Computed values

regular Hf–O bond near the interface of orthorhombic-phase HfO₂(100) on amorphous SiO₂, 0.6 Å into the orthorhombic HfO2 from interface 1, total charge 0, reaction: Hf-O + HF → Hf-F + H-O / HSE06 (remark: one path at one site in one model; not checked against measurements) / initial-state energy relative to the isolated neutral site and gas-phase HF -0.25 eV / energy of the transition state with respect to the neutral site plus free HF 0.13 eV / final-state energy relative to the isolated neutral site and gas-phase HF -0.41 eV